First-principles data

Task: estimate the HSE06 result for ordered TlInSe₀.₅S₁.₅ (space group C2/c) (carriers: holes).
Answer: smallest eigenvalue of the HSE06 hole effective mass tensor 0.22 m0, HSE06 hole effective mass along the heaviest direction 0.77 m0, assured hole DOS mass mdh calculated with the HSE06 hybrid functional 0.47 m0, Nv*K* for holes (HSE06) 1.2, assured hole Fermi surface complexity factor (HSE06) 1.2 and smallest HSE06 direct gap between the top two valence bands near the band edge 0.55 eV

Q: What does r2SCAN+U ΔSCF, scaled to measurement give for ordered LiBaMgAlGe₀.₅Si₀.₅N₄ (space group P-4)?
A: The estimated position of the lowest-energy 4f–5d absorption of trivalent cerium is 1.77 eV.

Task: estimate the HSE06 result for BiNaTe₂ (space group Fd-3m).
Answer: calculated smallest direct gap 1.99 eV and calculated band-gap energy (incl. SOC) 0.94 eV

Q: What does r2SCAN give for Ga₃Tb (space group P6₃/mmc) (remark: 4f moments left out)?
A: The total magnetic moment per atom is 0.00 μB per atom.

Q: What does r2SCAN give for SnPt₄ (space group Cmmm)?
A: The atomic volume is 16.1 Å³ per atom.

Q: What does r2SCAN give for a neutral vacant N site (Va_{N}) in SnZr₂ScN₂ (space group P6₃/mmc)?
A: The vacancy-induced change in total magnetic moment is 0.00 Bohr magnetons.

Task: estimate the HSE06 result for InCd₂AgS₄ (space group Cmmm).
Answer: calculated smallest direct gap 0.78 eV and calculated band-gap energy (incl. SOC) 0.77 eV

Q: What does r2SCAN give for the (112) surface of SmBe2Si2 (space group I4/mmm)?
A: The surface energy is 0.82 J m⁻².